DFT results

low-density a-InGaZnO4 model with ρ = 4.75 g·cm⁻³, O atom (bonded to 2 In and 1 Zn; 3.53 Å from the defect) at interstitial H (charge -1; as a hydroxyl; nearest metals Ga at 2.5 Å, Zn at 2.5 Å, Ga at 2.9 Å, Zn at 2.9 Å and Zn at 3.2 Å)
functional: r2SCAN
remark: not checked against measurements; a learned potential made the glass; metals trap two of the electrons, and in HSE06 such forms are almost never as stable as charge +1; includes a lasting rearrangement of the glass; without the cell's charged background, about 0.2 eV higher per unit of positive charge; with the core hole its sign may differ
initial-state O 1s binding-energy shift (relative to its element's mean in the defect-free film): -0.39 eV
initial-state O 1s binding-energy shift (relative to the same atom without the defect): -0.02 eV